Simulation summary

* Ge on Ga's site with added H near the interface of SiO2 on the polar faces of GaN, 3.2 Å into the GaN from interface 1, the Ga face, (0001), of GaN against SiO2: hybrid DFT (HSE06) (remark: one site in one model; not checked against measurements) H binding energy, EF at the valence band top of GaN, reference interstitial H 4.8 Å into GaN, positive when bound 0.21 eV, binding energy of H (positive for bound) referenced to the H interstitial 4.8 Å deep in GaN, EF at midgap of GaN 0.21 eV, ΔEb (positive if bound) with respect to H_i 4.8 Å deep in the GaN, EF = E_CBM(GaN) -0.04 eV